First-principles data

[RPBE on rescaled r2SCAN geometries] excess oxygen atom in a-TiN, mean over cells, without zero-point energy (remark: not checked against measurements; leaves out a cell with no converged saddle; for H in metallic glasses such barriers are mostly above the measured ones; a learned potential made the glass): activation energy for permeation per atom relative to triplet O2 gas = -0.96 eV